tetragonal Co₃Al₂Si (P4/mmm), FM; r²SCAN; magnetic moment per atom: 0.23 μB per atom
tetragonal WMoPt₂ (P4/mmm); SevenNet-l3i5 (machine-learned potential); isotropic shear modulus μ (Hill approximation): 85.93 GPa; Young's modulus (Voigt–Reuss–Hill average): 234.8 GPa; elastic constant C11: 441.5 GPa; elastic constant C12: 163.4 GPa; elastic constant C13: 240.7 GPa; elastic constant C33: 488.6 GPa
Sr2Ca2Bi2Se (I4/mmm), at 1 GPa; OFR2; median of the energy distribution of optical transitions: 2.882 eV
tetragonal La₂Rh₄CuBi₃ (P-4m2); MACE-MPA-0 (machine-learned potential) (remark: doubtful: it relaxed to a cell whose proportions differ from the given one's by over 8%); isotropic shear modulus μ (Hill approximation): 18.44 GPa; Young's modulus (Voigt–Reuss–Hill average): 51.90 GPa; elastic constant C11: 111.8 GPa; elastic constant C12: 75.19 GPa; elastic constant C13: 87.61 GPa; elastic constant C33: 115.1 GPa
hexagonal close-packed Mg; GGA-PBEsol (remark: doubtful); DOS within ~0.2 eV of EF: 0.376 states/eV per atom
tetragonal RhNi₂Cu₂Al₅ (P4mm); GGA-PBEsol; heat of formation: -0.57 eV per atom
orthorhombic VPd₄Au₃ (Fmmm), (001) in-plane biaxial strain of -2%; PET-OMat-S (machine-learned potential); energy relative to the unstrained structure: 6.301 meV per atom; average in-plane stress (tensile positive): -3.316 GPa
tetragonal Fe₃Ni₂ (P4/mmm); rev-vdW-DF2; DOS within ~0.2 eV of EF: 0.739 states/eV per atom; spin polarisation of the electronic states near the Fermi level: -8.51 %; max. atomic spin moment ms: 2.437 Bohr magnetons; vs experiment: Fe0.6Ni0.4 (alloy, Fm-3m): ordered moment = 2.44 μB (polycrystal, for Fe, 298 K, disordered, neutron scattering)
CuAl2-type AgIn₂, +1.5% strain applied along the [001] axis; HISS (remark: doubtful: the k-mesh, or the interpolation on it, may be too coarse); energy relative to the unstrained structure: 0.758 meV per atom; σ_uniaxial (tensile > 0): 0.432 GPa
tetragonal Ta₃MoC₄ (I4/mmm); r²SCAN; mass per unit volume: 13.04 g/cc; average nearest-neighbor distance ⟨dNN⟩: 2.208 Å; unit cell dimension a: 4.443 Å; c: 8.864 Å; average Ta-site bond length (6 nearest neighbors): 2.217 Å
monoclinic Ti₄SeTe₇ (Pm), with the lattice vectors of Mo₄SeTe₇; vdW-DF-cx; DOS within ~0.4 eV of EF: 0.743 states/eV per atom
monoclinic RhSnTe (P2₁/c), (010) in-plane biaxial strain of -3%; MACE-MPA-0 (machine-learned potential); V/N: 22.2 Å3/atom
davemaoite (CaSiO₃) (Pm-3m), uniaxial ε_[001] = -4.5%, ε⊥ = 0; DD-RSH-CAM; computed minimum vertical band gap: 9.268 eV
CuAgAl2Te4 (Aem2); PET-MAD-S 1.6 (machine-learned potential); heat of formation: -0.40 eV per atom
rhombohedral PtCo₃Ni (R3m); HSEsol (remark: doubtful: the cell isn't fully relaxed); computed VBM–CBM gap: 0.00 eV
tetragonal NbV₄Rh₅ (P4/mmm); PET-OMat-S (machine-learned potential); V/N: 14.2 Å3/atom
trigonal CaPb₂Te₃ (P-3m1); r²SCAN; Debye temperature from elastic constants: 195.2 K
orthorhombic NiGe₂ (Cmce), (010) in-plane biaxial strain of -2%; GGA-PBEsol (remark: doubtful); energy relative to the unstrained structure: 9.019 meV per atom
tetragonal ScAuIn₅ (P4/mmm), -2% strain applied along the [001] axis; r²SCAN; average strain perpendicular to the loading direction: 0.739 %
tetragonal Zr₅Ni₂Pt (P-4m2); SevenNet-0 (machine-learned potential); V/N: 18.3 Å3/atom
orthorhombic AgPdNiGa (Pmmm); r²SCAN; reflectance at 589 nm: 61.86 %; real refractive index (589 nm): 2.726; imaginary part of the refractive index at 589 nm: 3.835; real refractive index (193 nm): 1.407; imaginary part of the refractive index at 193 nm: 1.635
trigonal Cs₂CuNiCl₆ (P-3m1); r²SCAN; heat of formation: -1.47 eV per atom
monoclinic Au₄Mn₂Li₃ (C2/m); GGA-PBEsol; mass per unit volume: 11.10 g/cc; average nearest-neighbor distance ⟨dNN⟩: 2.655 Å; unit cell dimension a: 12.16 Å; lattice parameter b: 4.054 Å; c: 5.925 Å; ∠(a, c) of the conventional cell: 109.8 deg
Ga3Al3N4P2 (P3m1), -3% uniaxial strain along [11-20]; PET-OMat-S (machine-learned potential); V/N: 13.6 Å3/atom
cubic As₄GeS₈ (F-43m); r²SCAN; V/N: 22.7 Å3/atom
tetragonal Sr₄CaZn (P4/mmm); GGA-PBEsol; elastic constant C33: 21.75 GPa; elastic constant C44: 12.85 GPa; isotropic Poisson ratio (VRH): 0.260; vL (polycrystal): 3.092 km s⁻¹; transverse elastic wave velocity in the polycrystal: 1.761 km s⁻¹; Debye temperature from elastic constants: 168.3 K
monoclinic NaBiS₂ (Pm); PET-OMAD-S (machine-learned potential); V/N: 23.5 Å3/atom
tetragonal CaB₂S₄ (I4/m); GGA-PBEsol; heat of formation: -0.91 eV per atom
In4BP5 (R3m), on the lattice of Ga4BP5; HSE (remark: doubtful); computed VBM–CBM gap: 0.40 eV
trigonal Ta₄Al₂CN (P312); PET-OMat-S (machine-learned potential); isotropic shear modulus μ (Hill approximation): 96.18 GPa; Young's modulus (Voigt–Reuss–Hill average): 245.7 GPa; highest Γ-point phonon frequency of the simulation cell: 673.2 cm^-1; total energy with respect to the P-3m1-ordered phase: -7.126 meV per atom; isotropic Poisson ratio (VRH): 0.277; vL (polycrystal): 5.178 km s⁻¹
orthorhombic SeOCl₂ (Pca2₁); r2SCAN+D3(BJ); conduction-band effective mass: 1.52 m_e
V4Pd4AgAu3 (C2); r²SCAN (remark: doubtful); V/N: 15.4 Å3/atom